First-principles data

KSmS2 (space group #166); HSE (remark: 4f levels left out); calculated band gap 3.2 eV
brannerite-type MgV2O6; r²SCAN; shear modulus 39 GPa; Young's modulus 96 GPa
Fe3Al (space group #225), j: 0.3, double counting: fixed, bands: r2scan, kelvin: 300; r2SCAN+DMFT at 300 K with J = 0.3 eV and a fixed double counting; resistivity's change with a tenth of the assumed scattering rate 43 %; paramagnet's power factor at 300 K by DMFT 0.0 μW/(cm K²); paramagnet's electronic thermal conductivity at 300 K by DMFT 7.0 W/(m K)
hexagonal CdS, carriers: electrons; HSE06 with spin-orbit coupling where it matters; mean electron mass 0.18 m_e; vs experiment: electron mass 0.21 m_e (average weighted mass)
Cu2CdSiSe4 (space group #121); an optimally tuned hybrid (PBE-based, with a spin-orbit correction); calculated excess of the least direct gap over the band gap, by the optimally tuned hybrid 0.00 eV
C15 TaCr2; r2SCAN+rVV10; shear modulus 86 GPa; Young's modulus 234 GPa
Y4Te3Se2S2 (space group #12); r2SCAN+rVV10; bulk modulus 53 GPa
BaCaCrF7(110) slab (space group #14); r2SCAN+U; ionization energy 5.9 eV
Ba8Mn8O21 (space group #6), gap: HSE06, wavelength: 589, thickness: 500; r2SCAN+U with independent particles and HSE06's gap; spread of the onset of absorption between polarisations 0.15 eV; absorption coefficient at 589 nm 0.00 per μm; limiting solar efficiency of a film 500 nm thick 9.2 %; electronic permittivity by independent particles 4.89
Ti4ZnN2 (space group #63); r²SCAN; plasma energy in r2SCAN 3.05 eV; resistivity at 300 K of a square wire 8 nm wide in r2SCAN 28.1 μΩ cm; phonon-limited resistivity at 77 K by Ziman's formula 2.44 μΩ cm; Drude lifetime of the electrons at 300 K in r2SCAN 17.6 fs; rise of the phonon-limited resistivity with temperature at 300 K in r2SCAN 0.425 % per K; ratio of the highest to the lowest resistivity by direction in r2SCAN 3.35
Lu2O2(O2) (space group C2/m); r2SCAN, from the elastic constants; longitudinal sound speed of a polycrystal 5.42 km/s; shear sound speed of a polycrystal 2.87 km/s; Debye temperature from the elastic constants 412 K
CaTaN2 (space group #166); PBEsol, quasi-harmonic to first order; mean linear thermal expansion at 300 K by PBEsol 8.7 10⁻⁶/K; mean linear thermal expansion from 300 to 1000 K by PBEsol 10.1 10⁻⁶/K; mean Grüneisen parameter at 300 K by PBEsol 1.94; thermal pressure coefficient at 300 K by PBEsol 5.41 MPa/K
CsZnAuSe2 (space group Cmme), temperature: 900, bands: hse06, doping: 19; Boltzmann transport at a constant relaxation time (r2SCAN's bands fitted to HSE06's, with spin-orbit coupling); Seebeck coefficient with 10¹⁹ electrons per cm³ at 900 K from the bands alone -455 μV/K; conductivity mass with 10¹⁹ electrons per cm³ at 900 K 0.49 mₑ; complexity factor with 10¹⁹ electrons per cm³ at 900 K 3.6; peak power factor with electrons at 900 K for 10 fs 59.8 μW/(cm K²); peak power factor with electrons at 900 K for 10 fs along the best axis 77.2 μW/(cm K²); ratio of the best axis's peak power factor with electrons at 900 K to the worst axis's at that doping 2.7
HgZrS2 (space group #166), temperature: 300; Boltzmann equation in r2SCAN+rVV10; mean width of the phonons, as a share of their frequency, at 300 K by the Boltzmann equation in r2SCAN 20.91 %
Sr3GeBr2 (space group #12), temperature: 600, bands: hse06, carriers: holes, doping: 19; strained cells' levels (r2SCAN, without spin-orbit coupling); holes' deformation potential 0.9 eV
LaIr5 (space group P6/mmm); optB86b-vdW; calculated band gap 0.0 eV; vs experiment: band gap 0 eV (D2d, a metal, no gap)